DFT results

According to r2SCAN, Ge (Fd-3m) with Sn on 1.56% of the Ge sites (6.8×10²⁰ cm⁻³) (periodic array of neutral dopants, at the undoped r2SCAN lattice, no spin-orbit coupling, conduction band edge taken at L) (remark: not checked against measurements; the band edge that is followed isn't the host's outermost in this method) has a computed E_g (undoped host) of 0.448 eV. According to HSE06 on r2SCAN geometries, 4H-SiC (P63mc) with a substitutional N concentration of 1.0×10²¹/cm³ (2.08% of Si lattice sites) (charge-neutral periodic doping, hexagonal site bonded to 4 carbon atoms, cell fixed to the undoped r2SCAN lattice, dopant site symmetry 3m, no spin-orbit interaction) (remark: not checked against measurements) has a computed E_g (undoped host) of 3.136 eV. At the HSE06 on r2SCAN geometries level, rhombohedral InGaZnO4 (R3m) with W substituting for 11.1% of the In (1.4×10²¹ dopants per cm³) (layered Ga/Zn ordering, periodically repeated neutral impurities of C_s symmetry, r2SCAN lattice of the pure host crystal, spin-orbit coupling not included) (remark: not checked against measurements) shows a computed E_g (undoped host) of 2.995 eV. According to HSE06 on r2SCAN geometries, Ge:Te (Fd-3m, [Te] = 6.8×10²⁰ cm⁻³, 1.56% of Ge sites) (periodic dopants in the neutral charge state, undoped r2SCAN lattice vectors, spin-orbit effects omitted, bottom of the conduction band taken at L) (remark: not checked against measurements; the band edge that is followed isn't the host's outermost in this method) has a computed E_g (undoped host) of 0.734 eV. According to TASK on r2SCAN geometries, rhombohedral InGaZnO4 (R3m) with La substituting for 25% of the In (3.1×10²¹ dopants per cm³) (non-SOC calculation, crystal with distinct Ga and Zn layers, ordered array of charge-neutral dopants, undoped lattice constants from r2SCAN) (remark: not checked against measurements) has a computed E_g (undoped host) of 2.669 eV and a computed gap between occupied and unoccupied bands of the doped supercell at the sampled k-points of 2.989 eV. At the HSE06 on r2SCAN geometries level, 4H-SiC (P63mc) with a substitutional Ga concentration of 1.0×10²¹/cm³ (2.08% of Si lattice sites) (charge-neutral periodic doping, hexagonal site bonded to 4 carbon atoms, cell fixed to the undoped r2SCAN lattice, dopant site symmetry 3m, no spin-orbit interaction) (remark: not checked against measurements) shows a computed E_g (undoped host) of 3.136 eV. At the LAK on r2SCAN+rVV10 geometries level, 2H-WS2 (P63/mmc) with Nb on 12.5% of the W sites (2.3×10²¹ cm⁻³) (bulk layered crystal, periodic array of neutral dopants, at the undoped r2SCAN+rVV10 lattice, no spin-orbit coupling) (remark: not checked against measurements) shows a computed E_g (undoped host) of 1.193 eV. At the TASK on r2SCAN geometries level, P63mc 4H-SiC with 0.781% substitution of Si by Ge (3.8×10²⁰ cm⁻³) (charge-neutral periodic doping, hexagonal site bonded to 4 carbon atoms, cell fixed to the undoped r2SCAN lattice, dopant site symmetry 3m, no spin-orbit interaction) (remark: not checked against measurements) shows a computed E_g (undoped host) of 2.955 eV.